Calculated properties

Within rev-vdW-DF2, Ru(CH₃)_ads → Ru_ads + CH₃_ads on ruthenium (0001) (remark: this method puts whole depositions too far uphill) is found to have a surface reaction energy ΔE, each adsorbate in its own cell of -0.09 eV.